Calculations on a (100) slab of AgTe2Se (I4/mmm) (t_film = 5.8 Å) with PBE yield an average nearest-neighbor distance of 2.727 Å, a slab thickness between the outermost nuclei of 3.562 Å and a minimum atomic pair distance r_min of 2.604 Å.

With PBEsol, we obtain for NbTaO5 (Pmn21) an atomic volume of 13.8 A^3/atom.